Al6Co6VNb4TaLi6 (P1) by CAM-B3LYP => mean atomic volume 12.9 Å³ per atom